Calculated properties

At the r2SCAN meta-GGA level, a (0 0 1)-oriented surface of Mg$_{4}$Co intermetallic in C2/c (15.6 Å film) (remark: doubtful) shows a WF of 3.34 eV.

According to DFT-LDA, a (10$\bar{1}$1)-oriented surface of Co$_{4}$Cu intermetallic in R$\bar{3}$m (8.5 Å film) has a WF of 4.63 eV.

According to r2SCAN+SOC, a (10$\bar{1}$0)-oriented surface of MgZn2-type CaCd$_{2}$ (15.4 Å film) has a WF of 3.18 eV.

According to HSE06 hybrid DFT, a (0 0 1)-oriented surface of Ti$_{5}$TaRu$_{6}$ intermetallic in Immm (6.5 Å film) has a WF of 4.57 eV.

At the r2SCAN meta-GGA level, the (110) surface of YAg2Al2 in P4/nmm (4.2 Å film) shows a WF of 4.11 eV.

According to SG4, a (1 1 0)-oriented surface of WPd$_{5}$Cu$_{4}$ intermetallic in P4/mmm (5.9 Å film) has a WF of 4.82 eV.

At the HSE06 hybrid DFT level, a (1 1 0)-oriented surface of Fe$_{5}$Pt$_{2}$Pd$_{2}$Ni intermetallic in P4mm (5.6 Å film) shows a WF of 4.62 eV.

At the HSEsol level, a (1 0 1)-oriented surface of Fe$_{5}$Co$_{4}$Ni intermetallic in P4/m (10.3 Å film) shows a WF of 4.17 eV.